Computed values

Within optB86b-vdW on r²SCAN geometries, Zn diffusion by exchange with a vacancy in RuTi [Pm$\bar{3}$m, no. 221] (substitutional on the Ti site, paired with V_Ti) (remark: not checked against measurements; may not be converged with the cell's size) is found to have an E$_{b}$(solute–vacancy), with E$_{b}$ > 0 for attraction of -0.36 eV.
The reaction B-N + HCl → B-Cl + H-N of one molecule with one B-N bond in sp²-bonded amorphous BN (one typical bond, r = 1.46 Å, θ(B–N–B) = 121°/129° to it, nearest neighbors of attacked B: 3 N, of leaving N: 3 B) was studied in PBE0-D3(BJ) on r²SCAN+rVV10 geometries (remark: the same calculation in r2SCAN+rVV10 missed its lab check on reaction energies; the glass is a bond-switching model; the molecule splits at another bond first), where its reaction energy relative to the gas-phase molecule and the pristine glass (negative = exothermic) equals 0.07 eV.